transition-state theory on optB88-vdW//r²SCAN+rVV10 predicts that pentakis(dimethylamido)tantalum adsorbed on a full inhibitor layer of bis(dimethylamino)dimethylsilane (bound by SiMe2(NMe2)2 + H* → SiC4H12N* + C2H7N; 2.1 per nm²), less one molecule per cell, on a-SiO<sub>2</sub> with a surface OH coverage of 4.1 per nm² (in-plane cell area 1.45 nm², pressure of the gas 10 Pa) (remark: not checked against measurements; one patch of a glass that a learned potential made; the reference layer relaxed to a lower form; the slab has a lower form; with estimated vibrations) has a log10 of the equilibrium fractional coverage by the intact molecule, ignoring reactions (250 °C) of -5.0.

transition-state theory on optB88-vdW//r²SCAN+rVV10 predicts that Mo(C6H6)2 adsorbed on a full inhibitor layer of aniline (bound by aniline → C6H6N* + ½ H2; 2.0 per nm²), less one molecule per cell, on clean (110) surface of tungsten (in-plane cell area 1.48 nm², pressure of the gas 10 Pa) (remark: not checked against measurements; a structure isn't fully relaxed; with estimated vibrations) has a log10 of the equilibrium fractional coverage by the intact molecule, ignoring reactions (250 °C) of 0.0.

transition-state theory on rev-vdW-DF2//r²SCAN+rVV10 gives tricarbonyl(trimethylenemethane)ruthenium adsorbed on a full inhibitor layer of pyridine (bound by pyridine → pyridine*; 2.5 per nm²), less one molecule per cell, on bare Ru(0001) (1.57 nm² cell, gas at 10 Pa) (remark: not checked against measurements; with estimated vibrations) a log10 of the equilibrium fractional coverage by the intact molecule, ignoring reactions (250 °C) of 0.0.

transition-state theory on rev-vdW-DF2//r²SCAN+rVV10 predicts that tricarbonyl(trimethylenemethane)ruthenium adsorbed on a full inhibitor layer of pivalic acid (bound by tBuCOOH → C5H9O2* + ½ H2; 3.9 per nm²), less one molecule per cell, on bare TiN(100) (1.78 nm² cell, gas at 10 Pa) (remark: not checked against measurements; with estimated vibrations) has a log10 of the equilibrium fractional coverage by the intact molecule, ignoring reactions (250 °C) of -11.3.

transition-state theory on ωB97M-V//r²SCAN+rVV10 gives HfCl4 adsorbed on a full inhibitor layer of trichloro(propyl)silane (bound by Si(nPr)Cl3 + H* → SiC3H7Cl2* + HCl; 2.6 per nm²), less one molecule per cell, on amorphous Si<sub>3</sub>N<sub>4</sub> film surface with NH<sub>2</sub> and NH site densities of 4.3 and 4.3 nm⁻², respectively (in-plane cell area 1.16 nm², pressure of the gas 10 Pa) (remark: not checked against measurements; one patch of a glass that a learned potential made; the slab has a lower form; with estimated vibrations) a log10 of the equilibrium fractional coverage by the intact molecule, ignoring reactions (250 °C) of -8.7.

transition-state theory on rev-vdW-DF2//r²SCAN+rVV10 predicts that butanal adsorbed on a-Al<sub>2</sub>O<sub>3</sub> with a surface OH coverage of 7.2 per nm² (in-plane cell area 1.11 nm², pressure of the gas 10 Pa) (remark: not checked against measurements; includes a surface proton's move; one patch of a glass that a learned potential made; the slab has a lower form) has a log10 of the equilibrium fractional coverage by the intact molecule, ignoring reactions (250 °C) of -4.8.

transition-state theory on HSE06-D3(BJ)//r²SCAN+rVV10 gives H2 adsorbed on a full inhibitor layer of acetylacetone (enol) (bound by Hacac + OH* → C5H7O2* + H2O; 2.0 per nm²) on a-TiO<sub>2</sub> with a surface OH coverage of 4.1 per nm² (in-plane cell area 1.46 nm², pressure of the gas 10 Pa) (remark: r2SCAN+rVV10 missed its lab check on layers' densities and losses; one patch of a glass that a learned potential made) a log10 of the equilibrium fractional coverage by the intact molecule, ignoring reactions (250 °C) of -7.6.

transition-state theory on HSE06-D3(BJ)//r²SCAN+rVV10 gives tetrakis(dimethylamido)hafnium adsorbed on a full inhibitor layer of methanethiol (bound by MeSH + OH* → CH3S* + H2O; 3.3 per nm²) on amorphous HfO2 with 6.7 OH per nm² (1.19 nm² cell, gas at 10 Pa) (remark: not checked against measurements; one patch of a glass that a learned potential made; with estimated vibrations) a log10 of the equilibrium fractional coverage by the intact molecule, ignoring reactions (250 °C) of -10.1.

transition-state theory on rev-vdW-DF2//r²SCAN+rVV10 predicts that (diisopropylamino)silane adsorbed on a full inhibitor layer of (dimethylamino)trimethylsilane (bound by SiMe3(NMe2) → SiC5H14N* + ½ H2; 2.0 per nm²) on bare Mo(110) (1.54 nm² cell, gas at 10 Pa) (remark: not checked against measurements; its electronic state is in doubt; with estimated vibrations) has a log10 of the equilibrium fractional coverage by the intact molecule, ignoring reactions (250 °C) of -11.1.

transition-state theory on rev-vdW-DF2//r²SCAN+rVV10 predicts that tetrakis(dimethylamido)hafnium adsorbed on a full inhibitor layer of methanesulfonic acid (bound by MeSO3H → CH3SO3* + ½ H2; 5.4 per nm²), less one molecule per cell, on clean (111) surface of copper (in-plane cell area 1.48 nm², pressure of the gas 10 Pa) (remark: not checked against measurements; the inhibitors move aside, over an unknown barrier; the reference layer relaxed to a lower form; with estimated vibrations) has a log10 of the equilibrium fractional coverage by the intact molecule, ignoring reactions (250 °C) of -8.8.

transition-state theory on rev-vdW-DF2//r²SCAN+rVV10 predicts that (1-ethyl-1,4-cyclohexadiene)(ethylbenzene)ruthenium adsorbed on native copper oxide modeled as Cu<sub>2</sub>O(100) with 5.6 bridging OH nm⁻² (in-plane cell area 1.43 nm², pressure of the gas 10 Pa) (remark: not checked against measurements; crowded by its periodic images) has a log10 of the equilibrium fractional coverage by the intact molecule, ignoring reactions (250 °C) of -6.8.